In experiments on undoped BaO (cubic, Fm-3m), the band gap is 3.8 eV (300 K). PBEsol gives Ti substituting for Ba in NiAs-type BaO in P63/mmc (1 in 18) a computed widest gap near the Fermi level of 2.242 eV and a computed gap between filled and empty levels of 0.259 eV.
PBEsol predicts that a neutral K-on-Cs antisite in CsK2InCl6 in R3 (40-atom cell, from the pure elements) has a formation energy of 0.15 eV.
LDA predicts that the (010) intermetallic Ru3NiAl6 surface in Amm2 (6.5-Å-thick slab) has a density of states within about 0.2 eV of the Fermi level of 0.607 states/eV per atom.
PET-MAD-S 1.6 (machine-learned potential) predicts that the (11-20) Cd2Hg2STe3 surface in R3m (4.5-Å-thick slab) has a surface energy of 0.18 J/m².
MS-B86bl gives tin at the chromium position in thallium chromium lead oxide (Tl2Cr2PbO8) in R-3m (1/4 substitution) (remark: doubtful: it includes the strain energy of another functional's geometry) a substitution energy of 4.97 eV.
PBEsol predicts that hafnium silver antimonide (Hf6AgSb2) in P-62m (remark: without LO-TO splitting) has a highest zone-center phonon frequency of 199 cm⁻¹.
HSE06 predicts that Te substituting for As in Ga4P2AsSb in P2221 (1 in 4) (remark: doubtful: it includes the strain energy of another functional's geometry) has a substitution energy of 1.32 eV.
GFN1-xTB (tight binding) gives a neutral native germanium interstitial in Ge6Si5C3 in Cm (cell size N_atoms = 28) a density of states within about 0.4 eV of the Fermi level of 0.198 states/eV per atom.